Calculated properties

BaSrB2F10 (Imm2) / GGA-PBEsol (remark: doubtful: the cell and its end members may not have kept one structure) / BaBF₅–SrBF₅ mixing energy (Amm2 endmembers as reference) 1.612 meV per atom